B_C in 4H-SiC (P63mc, No. 186) (4H polytype, quasi-cubic (k) C site, charge -1, no free-carrier scattering, 1e20 defects/cm³) was studied in HSE06 (partly with r2SCAN force constants) + T-matrix and Boltzmann transport (remark: the same calculation in r2SCAN missed its lab check on dopants that give free carriers; the defect's scattering is probably a little low; the change in the bonds probably reaches beyond the atoms calculated), where its average inverse phonon lifetime due to defects at 2 THz equals 0.012 ns⁻¹, its average inverse phonon lifetime due to defects at 3 THz equals 0.059 ns⁻¹, its average inverse phonon lifetime due to defects at 4 THz equals 0.19 ns⁻¹, its average inverse phonon lifetime due to defects at 6 THz equals 1.1 ns⁻¹, its average inverse phonon lifetime due to defects at 8 THz equals 7.8 ns⁻¹ and its average inverse phonon lifetime due to defects at 12 THz equals 18 ns⁻¹.